DFT results

PdNiGe [P4/nmm], (001) surface, 6.2 Å film
functional: PBE
surface energy: 1.04 J/m²

AlInO3(11-20) [R3c], 10.3 Å film
functional: WC
remark: doubtful: it includes the strain energy of another functional's geometry
surface energy: 1.50 J/m²

Cs2FI(11-20) [R-3m], 7.2 Å film
functional: PBE
surface energy: 0.09 J/m²

HfTaSi [Ima2], (010) surface, 12.6 Å film
functional: PBE
remark: doubtful: it includes the strain energy of another functional's geometry
surface energy: 3.04 J/m²

Sc2Se3(010) [Pnma], 3.8 Å film
functional: r²SCAN
remark: doubtful: it includes the strain energy of another functional's geometry
surface energy: 0.29 J/m²

WTiO4(100) [Cmmm], 13.4 Å film
functional: PET-OMAD-S (machine-learned potential)
surface energy: 1.11 J/m²

Al2AsSb [Cm], (010) surface, 7.9 Å film
functional: PET-OMat-S (machine-learned potential)
surface energy: 0.39 J/m²

Ti3Pd5(110) [P4/mmm], 4.7 Å film
functional: MEAM (force field)
surface energy: 1.88 J/m²

ordered GeS0.5Te0.5(010) [Cm], 6.0 Å film
functional: PBEsol
surface energy: 0.43 J/m²

KMgAs(11-20) [P6_3mc], 6.7 Å film
functional: MACE-MPA-0 (machine-learned potential)
surface energy: 0.46 J/m²

TiMoGe2Si2(100) [C2], 4.2 Å film
functional: r²SCAN
remark: doubtful: it includes the strain energy of another functional's geometry
surface energy: 1.34 J/m²

WMo2 [Fmmm], (010) surface, 8.9 Å film
functional: PBEsol
surface energy: 3.26 J/m²